Simulation summary

DFT (PBEsol) predicts that a (210)-oriented Ti₁₃Ir₄Pd₁₅N₆ surface [Pm-3m, No. 221] has a surface formation energy of 2.4 J m⁻².